At the r²SCAN+rVV10 level, the Mo(110)/w-Al0.67Sc0.33N(0001)/Mo(110) capacitor in short circuit (8 cation planes thick, ordered alloy with zigzag chains of the rarer cation, at -2% biaxial strain, bcc Mo strained to fit the film, abrupt single-domain model, at the interface that the polarization points away from) (remark: not checked against measurements; the electrode is strained by up to 6.3%) shows an interfacial Sc–Mo contact density (Sc in the film, Mo in the electrode) of 16.3 per nm², a shortest Sc(film)–Mo(electrode) distance of 2.76 angstrom and a mean contact distance d(Sc_film–Mo_electrode) of 3.30 angstrom.